{"compound": "Sr2NiTaO6", "space_group": "Fm-3m", "system": "spins ferromagnetic", "method": "HSE06", "calculated bandgap energy [eV]": 0.0}